Within r2SCAN+SOC, a Sn-on-As substitution (Sn_As) (9-fold site) in CaRh6As4 (space group P-6m2, hexagonal) (1 of 12 replaced) is found to have a density of states within about 0.4 eV of the Fermi level of 0.469 states/eV per atom.
Within r2SCAN+SOC, a neutral missing N atom (v_N) in Zr2ZnN (space group P63/mmc, hexagonal) (32-atom host supercell) is found to have a density of states within about 0.4 eV of the Fermi level of 0.500 states/eV per atom.
Within PBEsol, a Mg-on-Ti substitution (Mg_Ti) in TiRhCo4 (space group F-43m, cubic) (1 of 4 replaced) (remark: doubtful) is found to have a density of states within about 0.4 eV of the Fermi level of 1.232 states/eV per atom, a spin polarisation near the Fermi level of -57.91 %, a net spin moment of the cell of 25.54 μB and a largest spin moment on one atom of 1.605 μB.
Within r2SCAN+D3(BJ), CaPtPdGa2 (space group P4/nmm, tetragonal) is found to have a density of states within about 0.4 eV of the Fermi level of 0.441 states/eV per atom.